1. Hf₃TiPd₂(110) surface in P4mm, no. 99, thickness t = 9.1 Å: GGA-PBEsol work function φ 3.99 eV
2. BaSi2 in P4332, neutral Ba interstitial, 24-atom cell, Si-rich: GGA-PBEsol defect formation enthalpy ΔHf 4.63 eV
3. Ta₃Nb₄Mo in Im-3m, no. 229: r²SCAN volume 17.7 Å³/atom
4. HfV₂H₄ in I4₁/a, no. 88, Ni_V defect, with 12.5% nickel: PBEsol+DMFT maximum PM-phase persistent d-shell moment 0.428 Bohr magnetons, largest equal-time local magnetic moment of any d shell 1.921 Bohr magnetons
5. silver(I) chloride (AgCl), (001)-oriented film, ~8 Å thick, outermost Ag replaced by Rb: DFT-LDA near-Fermi-level density of states (DOS, window half-width ≈ 0.2 eV) 0.109 states/eV per atom
6. Cd4ZnO5 in R3m, (11-20) surface, 3.5 Å film: HISS ionization potential (IP) 6.45 eV
7. zinc-blende HgSe in F-43m, Co substituting for Hg, 3.7% Co: WC (remark: doubtful: the moment doesn't fit the electron count, so bands are partly filled on this k-mesh) total spin magnetic moment of the cell 2.793 Bohr magnetons, maximum local spin moment 2.298 Bohr magnetons
8. ScIrCoB₂ in I-4m2, no. 119, neutral V_Co defect, 25-atom host supercell: r²SCAN near-Fermi-level density of states (DOS, window half-width ≈ 0.4 eV) 0.414 states/eV per atom
9. Y₂CoNiB₂N₂ in P-4m2, no. 115, neutral Coᵢ defect, 32-atom host supercell: r²SCAN (remark: doubtful) near-Fermi-level density of states (DOS, window half-width ≈ 0.4 eV) 0.308 states/eV per atom, spin polarization around the Fermi energy -0.20 %, total spin magnetic moment of the cell 2.506 Bohr magnetons, maximum local spin moment 1.298 Bohr magnetons
10. Al₄PAsSb₂ in R3m, no. 160: r2SCAN+rVV10 calculated maximum gap around the Fermi energy 0.832 eV, calculated energy of the lowest unoccupied state relative to the highest occupied state 0.832 eV
11. Sn₈Si₇C in Cm, no. 8, neutral Hᵢ defect, 48-atom cell, chemical potentials of the pure elements: GGA-PBEsol defect formation enthalpy ΔHf 0.87 eV
12. Mg₂Cd₄S₄TeSe in Cm, no. 8: GGA-PBEsol (remark: doubtful) average high-frequency dielectric constant 5.988, static refractive index n(0) averaged over directions 2.447
13. Ta₄Nb₄AsP₇ in Cm, no. 8, Zr_Ta defect (site 2 of 4), 1/8 substitution: r2SCAN+SOC near-Fermi-level density of states (DOS, window half-width ≈ 0.4 eV) 0.305 states/eV per atom
14. In5GaN6 in R3, P substituting for N (site 4 of 4), 1 in 12: rSCAN (remark: doubtful: it includes the strain energy of another functional's geometry) ΔE_sub 0.72 eV
15. Cu₉ZnGa₂ in P4/mmm, no. 123, neutral V_Cu defect (site 1 of 4), 48-atom cell, chemical potentials of the pure elements: HSE (remark: doubtful: it includes the strain energy of another functional's geometry) defect formation enthalpy ΔHf 0.90 eV
16. Hf₂TaS₃Se₃, freestanding sheet: r²SCAN near-Fermi-level density of states (DOS, window half-width ≈ 0.4 eV) 0.406 states/eV per atom
17. Sc4AgZn in P4/mmm, (110) surface, 9.2 Å film: v2-sregTM work function φ 3.36 eV
18. Si₃C₂Ge(100) surface in Pmn2₁, no. 31, thickness t = 9.3 Å: HSE E_vac − E_CBM 4.59 eV
19. tavorite LiFeSO₄F in P-1, no. 2, neutral V_Fe defect (site 1 of 2), 32-atom host supercell: GGA-PBEsol (remark: doubtful: the moment doesn't fit the electron count, so bands are partly filled on this k-mesh) calculated maximum gap around the Fermi energy 1.071 eV, calculated energy of the lowest unoccupied state relative to the highest occupied state 0.000 eV
20. Ga₈Te₄SeS₃ in Pm, no. 6, neutral Gaᵢ defect, 32-atom host supercell: HSE06+D3(BJ) calculated maximum gap around the Fermi energy 1.124 eV, calculated energy of the lowest unoccupied state relative to the highest occupied state 0.000 eV
21. WCo₈ in I4/mmm, no. 139: MACE-MPA-0 (machine-learned potential) GH 115.5 GPa, Young's modulus (Voigt–Reuss–Hill average) 294.8 GPa, second-order elastic constant C11 397.5 GPa, second-order elastic constant C12 89.62 GPa, second-order elastic constant C13 169.4 GPa, second-order elastic constant C33 320.7 GPa
22. Fe3PtNi2 in P4/mmm: GGA-PBEsol second-order elastic constant C13 167.7 GPa, second-order elastic constant C33 316.1 GPa, second-order elastic constant C44 137.0 GPa, maximum local spin moment 2.710 Bohr magnetons, Poisson's ratio (Voigt–Reuss–Hill average) 0.291, isotropic aggregate VP 5.671 km/s
23. NbNiAs, (100)-oriented film, ~9 Å thick: GGA-PBEsol near-Fermi-level density of states (DOS, window half-width ≈ 0.2 eV) 0.723 states/eV per atom
24. TiNb₃(110) surface in Fm-3m, no. 225, thickness t = 13.8 Å: MACE-MPA-0 (machine-learned potential) surface energy σ 1.89 J/m2